compound  system  theory  remark  result
hydroxylated α-cristobalite SiO<sub>2</sub>(101) (single silanols, 4.9 OH/nm²)  reaction O-AlEt2* + H → O-AlEt(CH2CH2)* + H2 (hydrogen abstraction by a radical; following O-H* + AlEt3 → O-AlEt2* + C2H6; the grafted Al is bonded to one O and one OH of the surface), A<sub>cell</sub> = 1.63 nm²  r2SCAN+rVV10  not checked against measurements; no other adsorption site was searched  adsorption energy before reaction (negative if bound) -0.03 eV
Si(100)-(2×1) with one OH and one H per dimer, all OH on the same side of the dimer row  reaction O-H* + Hf(NEtMe)4 → O-Hf(NEtMe)3* + HNEtMe (first ligand exchange), in-plane supercell area 1.18 nm²  RPBE//r2SCAN+rVV10  not checked against measurements; crowded by its periodic images  adsorption energy before reaction (negative if bound) 0.87 eV
otherwise H-covered Si(001) with a (2×1) reconstruction  reaction SiH3Cl(g) → SiH3* + Cl* (dissociative adsorption; SiH3 goes to the Ge atom and Cl to the Si atom) at the two atoms of one dimer (bare Si and bare Ge), in-plane supercell area 2.36 nm²  ωB97M-V//r2SCAN+rVV10  not checked against measurements  adsorption energy before reaction (negative if bound) -0.56 eV; reaction energy (from the separated reactants to the product) -2.30 eV
AlN(10-10) with NH<sub>2</sub> on every surface Al and H on every surface N, one per atom  reaction N-AlCl2* + H → N-AlCl* + HCl (ligand's removal by a hydrogen atom; following N-H* + AlCl3 → N-AlCl2* + HCl; the grafted Al is bonded to one N and two NH2 of the surface), in-plane supercell area 0.93 nm²  HSE06-D3(BJ)//r2SCAN+rVV10  not checked against measurements  adsorption energy before reaction (negative if bound) -0.04 eV; reaction energy (from the separated reactants to the separated products) 0.94 eV; reaction energy (from the separated reactants to the adsorbed products, before desorption) 0.74 eV; desorption energy of the gaseous product 0.20 eV
Ge(110) surface with each topmost Ge atom bonded to one H atom  etch step (*Ge)(*GeH)2GeF + HCl(g) → (*Ge)(*GeH)GeClF + *GeH2 (HCl breaking the Ge-Ge chain bond), A<sub>cell</sub> = 1.36 nm²  RPBE//r2SCAN+rVV10  not checked against measurements  adsorption energy before reaction (negative if bound) -0.09 eV; reaction energy (from the separated reactants to the product) 1.02 eV
fivefold site of ScF<sub>3</sub>(100)  ligand transfer F* + Hacac → acac* + HF, which hands acac to a top Sc atom (originally bonded to 5 F), 1.62 nm² slab cell  ωB97M-V//r2SCAN+rVV10  not checked against measurements  adsorption energy before reaction (negative if bound) -1.94 eV; reaction energy (from the separated reactants to the separated products) -0.97 eV; reaction energy (from the separated reactants to the adsorbed products, before desorption) -1.88 eV; desorption energy of the gaseous product 0.91 eV
clean (-111) facet of m-HfO<sub>2</sub>  ligand transfer O* + PCl3 → O-PCl2* + Cl*, which hands Cl to a top Hf atom (originally bonded to 6 O), 1.31 nm² slab cell  ωB97M-V//r2SCAN+rVV10  not checked against measurements  adsorption energy before reaction (negative if bound) -1.12 eV
In<sub>0.5</sub>Ga<sub>0.5</sub>As(110) clean surface  reaction PH3(g) → PH2* + H* (dissociative adsorption; PH2 goes to the Ga atom and H to the As atom) at two bonded surface atoms (bare Ga and bare As), in-plane supercell area 1.46 nm²  RPBE//r2SCAN+rVV10  not checked against measurements; one random arrangement of the alloy  adsorption energy before reaction (negative if bound) -0.14 eV; reaction energy (from the separated reactants to the product) 0.08 eV
pristine (101) facet of anatase TiO<sub>2</sub>  ligand transfer O* + SF4 → O-SF3* + F*, which hands F to a top Ti atom (originally bonded to 5 O), 1.55 nm² slab cell  HSE06-D3(BJ)//r2SCAN+rVV10  not checked against measurements; a ligand has nearly transferred in the adsorbed state  adsorption energy before reaction (negative if bound) -0.95 eV